First-principles data

At the DFT (r2SCAN) level, an O atom (bonded to 2 In and 1 Ga; 2.95 Å from the defect) at an O vacancy holding two H (charge +2; as one H on metal and a hydroxyl; the missing O was bonded to 3 In and 1 Zn; nearest metals Zn at 1.7 Å, In at 2.2 Å, In at 2.3 Å, In at 2.5 Å and Zn at 3.0 Å) in amorphous InGaZnO$_4$ (remark: not checked against measurements; a learned potential made the glass; without the cell's charged background, about 0.2 eV higher per unit of positive charge; with the core hole its sign may differ) shows an initial-state O 1s binding-energy shift (relative to its element's mean in the defect-free film) of 0.08 eV and an initial-state O 1s binding-energy shift (relative to the same atom without the defect) of 0.18 eV.